Task: estimate the DD-PBE0 on HSE06 geometries result for Ge on La's site next to Si on La's site in hexagonal La2O3 in P-3m1 (charge +1, spin 1/2, about C1 symmetry, nucleus: La with 7 O at 2.31 to 3.01 Å, 4.88 Å from the atom with the most spin) (remark: this charge is never the stable one; the isotropic part lacks core polarization).
Answer: ¹³⁹La Fermi contact hyperfine coupling 13.2 MHz and anisotropic HF constant b of ¹³⁹La (defined by A∥ = a + 2b) 2.45 MHz